Computed values

Calculations on La2Cr2Si2C (space group I4/mmm) with r²SCAN+rVV10 yield a volume per atom of 18.5 Å3/atom.
Calculations on austenitic GaFeNi2(111) surface (Ni termination above Ga and, on the other side, Fe termination above Ni) with DFT (r2SCAN) yield an average surface energy of the two slab faces of 2.10 J/m2 and a mean tensile surface stress τ (in-plane average) of 1.4 N/m.
With r²SCAN with HSE06 band edges, we obtain for a N dopant on an O site in TiCaTeO6 (space group P312, No. 149) a number of unpaired electrons in the +1 charge state of 2, a number of unpaired electrons in the 0 charge state of 1 and a number of unpaired electrons in the -1 charge state of 0.00.
Calculations on SnGeSe3 (space group P-31m) with r²SCAN+rVV10 yield a single-layer thickness (outermost atoms, center to center) of 3.74 angstrom, a strain ε of the layer when freed from the bulk of -0.3 %, a bulk layer spacing d of 6.75 angstrom and a shortest distance between atoms in adjacent layers of 3.70 angstrom.